When Sn2GeSi5 (R3m) is calculated with DFT (PBEsol), the ΔEf is 0.12 eV per atom.